First-principles data

[TASK] interstitial O near the interface of amorphous HfO2 on amorphous In2O3, 0.0 Å into the amorphous HfO2 from interface 1, bonded to 1 Hf + 2 O at charge +2, bonded to 2 Hf + 1 In at charge -2 (remark: one site in one model; the same calculation in HSE06 missed its lab check): transition level above valence band of amorphous In2O3 (+1/0) = 0.35 eV, transition level above valence band of amorphous In2O3 (0/-2) = 1.03 eV